{"formula": "film of CuZn (110) on Nb2O5 (111)", "xc": "r2SCAN+rVV10 with HSE06 band edges", "Ec − EF at the interface [eV]": 0.52}
{"formula": "tetragonal TaAs (101)/trigonal InSiTe3 (0001) interface", "xc": "r2SCAN+rVV10", "remark": "this method failed a lab check: work of separation", "separation work [J/m²]": 1.40}
{"formula": "Y/CdS (10-10)", "xc": "r2SCAN with HSE06 band edges", "remark": "this method failed a lab check: a barrier's change between two contacts on one III–V crystal; this method failed a lab check: a barrier's change between two nitrides or other such compounds on Si or Ge", "Ec − EF at the interface [eV]": 0.04, "EF − Ev at the interface [eV]": 2.12}
{"formula": "Fm-3m CdO(100) on Fm-3m RbBr(100)", "xc": "r2SCAN+rVV10 with HSE06 band edges", "valence band offset Ev(CdO) − Ev(RbBr) [eV]": 1.82, "conduction band offset Ec(CdO) − Ec(RbBr) [eV]": -2.67}
{"formula": "film of Ga (010) on ZrSiO4 (101)", "xc": "r2SCAN+rVV10", "remark": "this method failed a lab check: a work of adhesion's change between two substrates", "ideal work of separation (W_sep) [J/m²]": 1.07, "work of adhesion (capped at twice the metal surface energy) [J/m²]": 1.07, "angle of contact [degrees]": 101}
{"formula": "TiPt3/Si (001)", "xc": "r²SCAN", "interface energy E_int [J/m²]": -0.03}
{"formula": "Fd-3m Ge(110) on P-4m2 Ga2AsP(100) [zincblende (110)], fit 3", "xc": "r2SCAN+rVV10 with dielectric-dependent hybrid r2SCAN band edges", "remark": "this method missed its lab check", "valence band offset Ev(Ge) − Ev(Ga2AsP) [eV]": 0.83, "conduction band offset Ec(Ge) − Ec(Ga2AsP) [eV]": -0.40}
{"formula": "junction between β-(AlxGa1−x)2O3 (x = 0.125) and β-Al0.5In0.25Ga1.25O3 on β-Al0.5In0.25Ga1.25O3(001)", "xc": "a dielectric-dependent hybrid + SOC", "remark": "this method failed a lab check: barrier for holes", "valence band offset Ev(β-Al0.25Ga1.75O3) − Ev(β-Al0.5In0.25Ga1.25O3) [eV]": -0.064}
{"formula": "cubic PtP2 (110) with a cubic HfN (100) overlayer", "xc": "r2SCAN+rVV10 with HSE06 band edges", "remark": "this method failed a lab check: a barrier's change between two metals on one substrate", "Ec − EF at the interface [eV]": 1.18, "EF − Ev at the interface [eV]": 0.58}
{"formula": "monoclinic Ba3As14 (001)/orthorhombic P (010) interface", "xc": "r2SCAN+rVV10", "separation work [J/m²]": 0.20, "minimum atom–atom distance between film and substrate [Å]": 3.37, "dipole potential step across the interface [eV]": -0.18}
{"formula": "tetragonal Na2HgO2 (001)/tetragonal CuBSe2 (103) stack", "xc": "r2SCAN+rVV10 with HSE06 band edges", "valence band offset Ev(Na2HgO2) − Ev(CuBSe2) [eV]": -0.50, "conduction band offset Ec(Na2HgO2) − Ec(CuBSe2) [eV]": -0.05}
{"formula": "antifluorite Na2O (111) with a D03 LaMg3 (111) overlayer", "xc": "r2SCAN+rVV10 with HSE06 band edges", "remark": "this method failed a lab check: a barrier's change between two metals on one substrate", "Ec − EF at the interface [eV]": 0.07, "EF − Ev at the interface [eV]": 3.52}
{"formula": "B3 BeTe (110)/tetragonal CdSiAs2 (110) stack, fit 3", "xc": "r2SCAN+rVV10 with dielectric-dependent hybrid r2SCAN band edges", "remark": "this method missed its lab check", "valence band offset Ev(BeTe) − Ev(CdSiAs2) [eV]": -0.26, "conduction band offset Ec(BeTe) − Ec(CdSiAs2) [eV]": 0.92}
{"formula": "film of Ru (0001) on Si2N2O (110)", "xc": "r2SCAN+rVV10 with HSE06 band edges", "Ec − EF at the interface [eV]": 4.25}
{"formula": "β-AlIn0.25Ga0.75O3/β-AlGaO3 on β-Al0.25Ga1.75O3(−201)", "xc": "a dielectric-dependent hybrid + SOC", "remark": "this method failed a lab check: barrier for holes", "valence band offset Ev(β-AlIn0.25Ga0.75O3) − Ev(β-AlGaO3) [eV]": 0.186}
{"formula": "platinum contact on beta-phase Ga2O3, Pt(110)/β-Ga2O3(100), with iron on the gallium site at the interface", "case": "1.89 × 10¹⁴ atoms per square centimeter", "xc": "r²SCAN", "remark": "a nearly equal site gives another shift; an idealized interface; this method failed its lab check on Si and Ge", "E_seg from bulk β-Ga2O3 [eV]": -0.33, "electron Schottky barrier height shift, doped minus undoped [eV]": 0.02}
{"formula": "film of Pt (001) on YTaO4 (010)", "xc": "r2SCAN+rVV10 with HSE06 band edges", "Ec − EF at the interface [eV]": 1.80}
{"formula": "film of Ag (111) on TiSi (210)", "xc": "r2SCAN+rVV10", "ideal work of separation (W_sep) [J/m²]": 1.95, "work of adhesion (capped at twice the metal surface energy) [J/m²]": 1.95, "angle of contact [degrees]": 55, "interfacial separation [Å]": 2.04}
{"formula": "substitutional C on the Ge site at the GeO2/Ge(001) interface", "case": "1.55 × 10¹⁴ atoms per square centimeter", "xc": "HSE06", "remark": "an idealized interface; this method failed its lab check", "interfacial segregation energy (Ge bulk reference) [eV]": -0.78, "ΔV_dopant (electron energy, GeO2 − Ge) [eV]": 0.01}
{"formula": "tetragonal HgCdTe2 (100) [zincblende (110)]/tetragonal InGaSb2 (100) [zincblende (110)] stack, fit 3", "xc": "r2SCAN+rVV10 with dielectric-dependent hybrid r2SCAN band edges", "remark": "not checked against measurements", "valence band offset Ev(HgCdTe2) − Ev(InGaSb2) [eV]": -0.63, "conduction band offset Ec(HgCdTe2) − Ec(InGaSb2) [eV]": -0.19}
{"formula": "interfacial antimony impurity on silicon lattice sites, TiN(001) on Si(001)", "case": "1.35 × 10¹⁴ atoms per square centimeter", "xc": "r²SCAN", "remark": "a nearly equal site gives another shift; a lone dopant may differ; an idealized interface; this method failed its lab check", "energy change on moving the impurity from the main interface site to a substitutional site in the silicon interior [eV]": 1.27, "relative energy (Si site in the 7th atomic layer of Si vs. main interface site) [eV]": 1.11, "energy at the substitutional site in the third Si atomic layer relative to the main interface site [eV]": 0.60, "energy of the substitutional solute in the first atomic layer on the Si side, relative to the primary interface site [eV]": 0.00}
{"formula": "tetragonal MnPd (110)/α-CaF2 (110) interface", "xc": "r2SCAN+rVV10", "remark": "this method failed a lab check: work of separation", "separation work [J/m²]": 0.75}
{"formula": "junction between KNbO3 and PbSnO3 on KTaO3(001)", "xc": "a dielectric-dependent hybrid + SOC", "valence band offset Ev(KNbO3) − Ev(PbSnO3) [eV]": -0.411, "theoretical band gap Eg of KNbO3 [eV]": 2.902, "theoretical band gap Eg of PbSnO3 [eV]": 3.183}
{"formula": "film of TiN (001) on Ti-terminated CaTiO3 (010)", "xc": "r2SCAN+rVV10", "interfacial separation [Å]": 1.86}